| Formula | Symmetry | Case | Theory | Remark | Result |
|---|---|---|---|---|---|
| MoNi7 | Fm-3m | neutral Ni-on-Mo antisite, 32-atom cell, Ni-rich | r2SCAN+rVV10 | - | formation enthalpy -0.14 eV |
| Ti3FeAl3Si2 | P31m, No. 157 | Ni_Si defect, sublattice concentration 1/6 | hybrid DFT (HSE06) | - | N(E) within ~0.4 eV of E_F 0.376 states/eV per atom |
| Sr2Pd4GeBi3 | P-4m2, No. 115 | Pd_Bi^{0} defect (4-fold site), 30-site supercell, all Δμ = 0 relative to the elemental phases | SCAN | doubtful: it includes the strain energy of another functional's geometry | formation enthalpy 0.52 eV |
| TiMnFePt | F-43m, No. 216 | V_Mn^{0} defect, 32-atom simulation cell | DFT-PBEsol | - | N(E) within ~0.4 eV of E_F 0.737 states/eV per atom; spin polarization near E_F 22.68 %; cell spin magnetic moment 33.7 Bohr magnetons; largest local spin magnetic moment μ_spin 3.259 Bohr magnetons |
| Mg3Ag2Ga9 | C2/m, No. 12 | Pb_Ag defect, sublattice concentration 1/4 | DFT (r2SCAN) | - | N(E) within ~0.4 eV of E_F 0.317 states/eV per atom |
| YScVAsO8 | I-4m2, No. 119 | - | mBEEF | - | volume 12.7 Å³/atom |
| Au13In3 | P-6m2, No. 187 | Cd_In defect (site 1 of 2), sublattice concentration 1/6 | MS-PBEl | - | N(E) within ~0.4 eV of E_F 0.291 states/eV per atom |
| (110) MgHfNiCu surface | F-43m, No. 216 | d_slab = 4.4 Å | DFT-PBEsol | - | surface formation energy 1.57 J/m2 |
| RhCo3 | Pm-3m, No. 221 | - | BLYP | - | N(E) within ~0.2 eV of E_F 1.417 states/eV per atom; mean Fermi velocity ⟨v_F⟩ 3.043 10⁵ m/s; spin polarization near E_F -39.29 %; largest local spin magnetic moment μ_spin 1.593 Bohr magnetons |
| (111) Rh6Al2B surface | Fm-3m, No. 225 | d_slab = 9.0 Å | MACE-MPA-0 (machine-learned potential) | - | surface formation energy 1.96 J/m2 |
| Ga3P2As | P3m1, No. 156 | Ge_Ga defect (site 4 of 6), sublattice concentration 1/18 | DFT (r2SCAN) | - | cell parameter a 3.901 Å; c lattice constant 19.28 Å; average distance from the impurity site to the 4 nearest atoms 2.454 Å; per-atom volume change ΔV/V_0 0.557 % |
| ReOCl4 | I4, No. 79 | N_O defect, sublattice concentration 1/5 | r2SCAN+rVV10 | - | cell parameter a 8.366 Å; c lattice constant 3.942 Å; avg. dopant–NN distance 1.665 Å; per-atom volume change ΔV/V_0 -0.508 % |
| (11-20) ordered Ga0.4Al0.6P surface | R3m, No. 160 | d_slab = 7.7 Å | hybrid DFT (HSE06) | - | nearest-neighbor distance averaged over all atoms 2.330 Å; film thickness measured between the outermost atomic centers 6.207 Å; smallest interatomic separation 2.315 Å |
| RhTeBr | C2/m, No. 12 | two-dimensional crystal, 3-layer | HSE06+D3 | - | calculated energy band gap 1.68 eV |
| (001) La2SnO surface | P4/nmm, No. 129 | d_slab = 9.2 Å | hybrid DFT (HSE06) | - | calculated energy band gap 0.00 eV |
| (0001) InSn3 surface | P6_3/mmc, No. 194 | d_slab = 10.9 Å | optPBE-vdW | doubtful: it includes the strain energy of another functional's geometry | surface formation energy 0.33 J/m2 |
| Ni9ZnGa2 | P4/mmm | neutral Ni vacancy (site 3 of 4), 48-atom cell, from the pure elements | PET-OMat-S (machine-learned potential) | - | formation enthalpy 1.20 eV |
| Pd6Zn2B | - | (111)-oriented film, slab thickness of about 9 Å, indexed in the ordered cell, Pd atoms nearest the surface replaced with Rh | v2-sregTM | - | N(E) within ~0.2 eV of E_F 0.978 states/eV per atom |
| Ru6RhAl7 | P4/mmm | - | PET-OMat-S (machine-learned potential) | - | elastic tensor component C44 119.4 GPa; ν_H 0.282 |
| (110) SrSbO2Cl surface | P2_1/m, No. 11 | d_slab = 10.5 Å | DFT-PBEsol | - | valence band maximum below the vacuum level 5.98 eV |
| Zr2TiSe3Te3 | Cm, No. 8 | two-dimensional crystal, 1L nanosheet | rVV10 | - | enthalpy of formation -0.88 eV atom⁻¹ |
| CsPO2H2 | Pnma, No. 62 | N_P defect, sublattice concentration 1/8 | hybrid DFT (HSE06) | - | ΔE_sub 5.03 eV |
| BaCaAu2 | P4/mmm | (110) surface, 8.0 Å film | DFT (r2SCAN) | - | nearest-neighbor distance averaged over all atoms 3.121 Å; film thickness measured between the outermost atomic centers 5.831 Å; smallest interatomic separation 2.985 Å |
| ordered In0.5Ga0.5N | Cm, No. 8 | O_N defect (site 8 of 8), sublattice concentration 1/16 | DFT-PBEsol | - | calculated occupied-unoccupied gap 0.000 eV |